DFT results

Q: What does optB88-vdW give for 2H-SnS2 (P-3m1)?
A: The bulk modulus is 37 GPa.
In the lab, it shows a bulk modulus of 27.9 GPa.